Calculated properties

Formula & System & Method & Remark & Si-H bond distance [Å] & Si-O bond distance [Å] & Si-N bond distance [Å] & Adsorbate–surface Si–O bond length [Å] & Perpendicular height above the outermost heavy atom of the adsorbate-free substrate [Å] \\
\hline
(101) surface of α-cristobalite SiO2 with a single-silanol density of 4.9 nm⁻² & Si atom (in C4H12NO3Si; bonded to H, O and N, and to O of the surface) of the adsorbed product of the step O-SiH2(NEt2)* + O3 → O-SiH(NEt2)(OOOH)* (earlier: SiH2(NEt2)2 binds at O-H and loses NEt2 as HNEt2), coverage 0.61 per nm² & r²SCAN+rVV10 & the product may have lower forms & 1.47 & 1.69 & 1.72 & 1.62 & 1.5 \\